Simulation summary

formula  symmetry  method  remark  energy of mixing from CdIn2O4 and CdAl2O4 in the Fd-3m structure [meV/atom]
CdAlInO4  Imma  DFT-PBEsol  doubtful: it includes the strain energy of another functional's geometry  30.14